r²SCAN+rVV10 run on monoclinic Na₂CeSbTe₄ (P2/m) finished: avg. Bader vol. (Na) = 10.3 Å^3, avg. Bader vol. (Ce) = 22.7 Å^3, avg. Bader vol. (Sb) = 25.3 Å^3, avg. Bader vol. (Te) = 47.6 Å^3
r²SCAN+U run on monoclinic Sr₅Co₃F₁₉ (Cc) finished: avg. Bader vol. (Sr) = 16.5 Å^3, avg. Bader vol. (Co) = 7.3 Å^3, avg. Bader vol. (F) = 13.8 Å^3